Computed values

Ti2V5W5Cd6 in Amm2 | r2SCAN | formation energy: -0.04 eV/atom
V₃MoC₃ in I4̄3m | r2SCAN | formation energy: -0.52 eV/atom